With rev-vdW-DF2, we obtain for Ti(N(CH3)2)2NCl adsorbed on N/Ti-terminated TiN(100) a Ti-Cl bond length within the adsorbate of 2.53 Å.